First-principles data

crystal, system, theory, remark, ¹⁷O quadrupole coupling C_Q (eQV_zz/h) [MHz]
InGaZnO4 in the amorphous state, "O atom (bonded to 1 In and 2 Ga; 3.31 Å from the defect) at an O vacancy holding one H (charge -1; as H on metal; the missing O was bonded to 3 In and 1 Ga; nearest metals Ga at 2.0 Å, Ga at 2.2 Å, In at 2.3 Å, In at 2.3 Å and In at 2.9 Å)", LAK on r2SCAN geometries, "such values missed their lab check; a learned potential made the glass; metals trap two of the electrons, and in HSE06 such forms are almost never as stable as charge +1; includes a lasting rearrangement of the glass", -4.11